DFT results

Crystal; Theory; Remark; d(Cr–Te) to the nearest neighbour at q = +1 [Å]; Bader charge of the Cr atom in charge state +1 [e]; d(Cr–Te) to the nearest neighbour at q = 0 [Å]; Bader charge of the Cr atom in charge state 0 [e]; d(Cr–Te) to the nearest neighbour at q = -1 [Å]; Bader charge of the Cr atom in charge state -1 [e]
substitutional Cr–Te vacancy complex, with Cr at the Mo site, in freestanding monolayer 2H-MoTe₂; DFT-HSE06; such sites, shapes and spins missed their lab check; 2.62; 0.84; 2.62; 0.85; 2.63; 0.84